- Ni3Si4 (nickel silicide) (space group #166), (11-20) slab, 9.0 Å thick layer: DFT-LDA work function 5.09 eV
- HfMoSi4 (hafnium molybdenum silicide) (space group #123), (101) slab, 12.0 Å thick layer: WC work function 4.82 eV
- Au5Zn2 intermetallic (space group #15), (110) slab, 9.1 Å thick layer: v2-sregTM work function 4.78 eV
- CoTe2 (space group C2/m), (100) surface, 9.6 Å film: DFT (r2SCAN) work function 4.93 eV
- Ca2Pd4InSn intermetallic (space group #164), (10-10) slab, 3.9 Å thick layer: rMS-RPBEl work function 3.16 eV
- ZrPd2Cu (space group Pmmn), (100) surface, 9.1 Å film: DFT-LDA work function 4.70 eV
- NiCu4 (space group I4/m), (110) surface, 4.0 Å film: hybrid DFT (HSE06) work function 4.35 eV
- W2N3 (tungsten nitride), O dopant on a N site (3-fold site) in a sheet, on 1 of 21 sublattice sites: hybrid DFT (HSE06) work function 7.44 eV
- WReS4 (tungsten rhenium sulfide) (space group #59), two-dimensional structure, 2-layer: rVV10 work function 4.51 eV
- CaAg2Zn2 intermetallic (space group #139), (100) slab, 6.3 Å thick layer: hybrid DFT (HSE06) work function 3.70 eV
- PtAu3 intermetallic (space group #139), (100) slab, 10.3 Å thick layer: BEEF-vdW work function 5.51 eV
- ZrIrCoZn intermetallic (space group #216), (110) slab, 8.7 Å thick layer: DFT (r2SCAN) work function 4.25 eV
- CoAu5 intermetallic, (101)-cut slab, t_film ≈ 11 Å, surface ∥ parent {331}_cubic, outermost Au → Ag: DFT (r2SCAN) work function 4.39 eV
- HfGe (space group Fm-3m), (001) surface, 16.1 Å film: WC work function 4.42 eV
- La3Pd intermetallic (space group #62), (100) slab, 10.8 Å thick layer: r2SCAN+SOC work function 2.92 eV
- Hf2PtSe4Te2, Sb dopant on a Te site (next to 2 Hf and 1 Pt) in a sheet, on 1 of 10 sublattice sites: DFT (r2SCAN) (remark: doubtful) work function 4.83 eV
- Ba3Cu2O5 (barium copper oxide) (space group #71), (010) slab, 8.1 Å thick layer: DFT (r2SCAN) work function 3.16 eV
- Sc4SiPS2, (100)-cut slab, thickness: approx. 10 Å: SOGGA work function 3.70 eV
- (100) EuTiO3Cl surface (space group #12), 9.3 Å thick layer: DFT (PBEsol) work function 5.50 eV
- HfAs (hafnium arsenide) (space group #63), (010) slab, 9.7 Å thick layer: r2SCAN+SOC work function 4.45 eV
- Ti2Al intermetallic, (010)-cut slab, t ≈ 9 Å, outermost Al atoms replaced with Cd: DFT (PBEsol) work function 4.57 eV
- ZrNi2Si2 (zirconium nickel silicide) (space group #129), (100) slab, 5.7 Å thick layer: OFR2 work function 4.47 eV
- Pt2Au intermetallic (space group #139), (110) slab, 5.9 Å thick layer: BEEF-vdW work function 5.75 eV
- V5Si (vanadium silicide) (space group #65), (100) slab, 6.1 Å thick layer: DFT (r2SCAN) work function 4.92 eV